NiAlIn (F-43m)
functional: DFT (LDA)
formation energy referenced to the Fm$\bar{3}$m phases of NiIn$_{2}$ and NiAl$_{2}$: 52.57 meV atom⁻¹